Relaxed structures from a DFT study of S substituting for Mo at the coincidence interface of tetragonal MoSi2(110) with O-terminated α-quartz SiO2(0001)

They can include metastable forms and reference structures, such as a clean host or a free molecule. Learned potentials proposed many of the starting structures, and made any amorphous part.

A slab (Mo46O84SSi129, net moment 1.7 μB), relaxed in r2SCAN with the first 48 atoms held:
260
Lattice="13.5521 0 0 6.7438 11.755 0 0 0 35.76" pbc="T T F"
Si 11.735 5.017 15.068
Si 16.52 6.663 15.313
Si 7.005 3.799 15.428
Si 12.997 10.16 15.391
Si 10.858 0.272 15.528
Si 2.146 1.629 15.549
O 11.549 3.495 15.582
Si 7.978 8.313 15.636
O 16.354 5.294 16.173
O 13.618 8.91 16.209
O 2.365 0.235 16.319
O 11.591 6.006 16.345
O 16.378 7.924 16.29
O 7.434 2.557 16.372
O 6.739 5.064 16.422
O 17.234 10.795 16.534
O 12.468 11.173 16.567
O 11.331 1.356 16.683
O 1.94 2.75 16.739
O 8.478 7.139 16.692
O 7.2 9.367 16.652
Si 11.523 3.014 17.177
Si 16.282 5.297 17.862
Si 13.972 9.064 17.891
Si 16.12 10.508 17.946
Si 11.7 5.409 17.984
Si 7.162 2.565 18.054
Si 7.144 5.148 18.103
Si 9.457 6.569 18.131
Si 7.121 10.484 18.069
Si 11.685 10.558 18.084
Mo 9.457 11.721 18.245
Si 2.705 2.8 18.276
Mo 13.926 4.008 18.313
Mo 7.139 7.89 18.349
Mo 16.287 7.909 18.286
Mo 18.447 11.67 18.331
Mo 7.171 0.005 18.384
Mo 4.936 3.928 18.43
Mo 9.439 3.941 18.351
Si 13.987 6.564 18.393
Mo 11.673 7.933 18.424
Si 9.317 1.348 18.528
Si 4.974 1.372 18.454
Si 4.962 6.47 18.463
Si 9.544 9.224 18.472
Si 18.451 9.164 18.571
Si 13.327 1.708 18.715
O 4.022 2.934 6.503
O 4.989 1.679 6.694
O 13.778 0.622 6.864
O 8.92 5.307 6.886
O 5.433 7.736 6.851
O 11.012 8.504 6.966
O 15.117 11.373 7.108
O 15.071 5.355 7.186
O 7.627 11.168 7.713
Si 4.434 2.474 7.997
O 8.366 6.201 8.112
O 17.594 9.541 8.065
O 11.451 7.613 8.237
O 15.633 4.369 8.329
Si 5.093 8.262 8.332
Si 9.086 4.774 8.404
O 16.234 9.174 8.429
Si 13.545 0.546 8.462
Si 10.578 8.973 8.453
Si 15.376 10.634 8.484
Si 14.601 5.571 8.722
O 5.465 3.339 8.873
O 3.415 1.697 8.965
O 8.16 3.583 8.966
O 9.074 8.888 8.959
O 12.12 0.21 9.08
O 10.515 4.701 9.112
O 6.394 8.834 9.11
O 13.121 5.204 9.18
O 11.343 10.194 9.185
O 4.344 7.207 9.312
O 14.041 10.126 9.264
O 14.306 1.578 9.436
O 16.226 11.608 9.481
O 15.195 6.767 9.619
Si 6.766 3.545 9.798
Si 7.782 8.753 9.907
Si 11.769 5.089 10.046
Si 2.238 1.772 10.059
Si 12.687 10.219 10.107
Si 10.923 0.047 10.151
Si 16.656 7.013 10.311
O 6.631 4.958 10.569
O 7.83 7.363 10.735
O 6.848 2.325 10.848
O 2.3 3.213 10.771
O 11.477 6.481 10.825
O 7.869 10.002 10.944
O 10.85 1.419 10.997
O 12.665 11.58 10.989
O 2.449 0.582 11.143
O 11.971 3.877 11.107
O 3.409 5.649 11.141
O 12.582 8.934 11.086
O 17.997 10.54 11.13
O 16.548 8.274 11.331
Si 7.289 6.072 11.529
Si 6.499 1.086 11.809
Si 2.721 4.362 11.815
Si 12.042 7.618 11.83
Si 11.324 2.636 11.919
Si 8.501 11.105 11.93
Si 17.297 9.47 12.123
O 8.597 5.426 12.243
O 14.881 4.818 12.505
O 7.884 0.678 12.56
O 6.136 6.495 12.579
O 13.295 7.008 12.64
O 10.004 3.182 12.692
O 3.802 3.749 12.84
O 10.807 8.067 12.797
O 7.254 11.654 12.81
O 5.365 1.556 12.878
O 12.455 2.069 12.938
O 9.654 10.466 12.877
O 16.199 10.277 13.009
O 18.445 8.815 13.076
Si 9.338 4.506 13.334
Si 14.188 5.935 13.437
Si 15.33 11.477 13.646
Si 13.249 0.922 13.745
Si 4.569 2.667 13.743
Si 5.539 7.47 13.714
Si 10.366 9.303 13.742
O 10.548 5.351 14.017
O 15.357 6.734 14.196
O 8.229 4.089 14.43
O 13.206 5.15 14.447
O 11.713 9.811 14.479
O 14.145 10.863 14.539
O 12.171 0.048 14.615
O 9.581 0.608 14.608
O 4.424 6.69 14.581
O 6.829 7.838 14.639
O 14.324 1.654 14.71
O 3.457 1.942 14.67
O 5.636 3.469 14.654
O 9.278 8.839 14.867
Mo 1.566 1.971 20.508
Si 8.337 3.291 20.511
Si 12.817 3.396 20.534
Si 6.065 4.568 20.541
Si 10.571 4.592 20.459
Si 15.079 4.62 20.492
Si 10.585 7.223 20.544
Si 15.122 7.237 20.522
Si 8.278 8.503 20.546
Si 12.827 8.548 20.518
Si 8.316 11.126 20.506
Si 12.833 11.11 20.512
Si 17.315 11.126 20.493
Si 8.295 0.642 20.615
Si 3.795 0.653 20.56
Mo 6.052 1.975 20.632
Mo 10.599 1.963 20.605
Si 3.813 3.315 20.575
Mo 3.804 5.92 20.62
Mo 8.318 5.916 20.557
Mo 12.838 5.932 20.571
Si 6.078 7.207 20.587
Si 17.304 8.513 20.625
Mo 6.064 9.82 20.634
Mo 10.55 9.836 20.64
Mo 15.092 9.822 20.621
Si 12.836 0.565 20.679
Mo 2.667 0.042 22.847
Si 4.947 1.332 22.82
Si 9.473 1.342 22.8
Si 13.994 1.348 22.822
Si 2.665 2.635 22.81
Si 7.189 2.633 22.843
Si 11.707 2.645 22.825
Mo 4.928 3.94 22.842
Mo 9.457 3.937 22.82
Mo 13.973 3.941 22.805
Si 7.204 5.252 22.796
Si 11.711 5.269 22.798
Si 16.22 5.253 22.831
Si 4.917 6.55 22.816
Si 9.425 6.548 22.777
Si 13.948 6.565 22.771
Mo 11.7 7.868 22.829
Mo 16.219 7.863 22.845
Si 9.437 9.175 22.818
Si 13.962 9.182 22.796
Si 18.491 9.178 22.841
Si 11.696 10.478 22.846
Si 16.203 10.466 22.811
Mo 7.205 0.031 22.863
Mo 11.724 0.037 22.864
Mo 7.179 7.862 22.862
Si 7.177 10.459 22.877
Si 10.563 4.613 25.048
Si 10.603 7.233 25.05
Si 15.089 7.231 25.014
Si 3.792 0.651 25.094
Si 8.308 0.673 25.105
Si 12.854 0.685 25.103
Mo 1.546 1.992 25.08
Mo 6.057 1.98 25.119
Mo 10.613 2.033 25.131
Si 3.806 3.29 25.133
Si 8.332 3.301 25.092
Si 12.874 3.338 25.066
Si 6.027 4.567 25.064
Si 15.094 4.596 25.14
Mo 3.797 5.894 25.063
Mo 8.325 5.878 25.073
Mo 12.85 5.911 25.075
Si 6.061 7.204 25.137
Si 8.298 8.478 25.126
Si 12.827 8.53 25.096
Si 17.383 8.53 25.076
Mo 6.034 9.817 25.141
Mo 10.551 9.818 25.072
Mo 15.09 9.827 25.078
Si 8.292 11.11 25.132
Si 12.83 11.13 25.141
Si 17.361 11.141 25.092
Si 7.101 5.154 27.214
Si 11.652 5.339 27.246
Si 9.505 6.612 27.238
Mo 16.293 7.965 27.181
Mo 7.197 0.035 27.318
Mo 11.715 0.114 27.254
Si 9.384 1.357 27.303
Si 13.976 1.505 27.304
Si 2.693 2.44 27.326
Mo 9.452 3.998 27.297
Si 16.228 5.462 27.307
Si 14.021 6.697 27.326
Mo 7.202 7.681 27.343
Mo 11.737 7.87 27.261
Si 16.254 10.635 27.267
Mo 9.353 11.694 27.29
Si 4.884 1.175 27.372
Si 7.203 2.646 27.365
Mo 4.876 3.9 27.357
Mo 13.992 4.048 27.368
Si 4.911 6.585 27.365
Si 9.499 9.137 27.356
Si 14.024 9.233 27.434
Si 7.16 10.162 27.412
Si 11.637 10.423 27.36
S 11.573 2.632 27.469
Mo 18.3 9.212 28.012
Si 0.316 0.021 29.046
Si 2.645 3.957 29.028
Si 8.38 5.733 29.085
Si 6.01 1.994 29.239
Si 12.817 5.849 29.152
Si 15.827 9.42 29.277
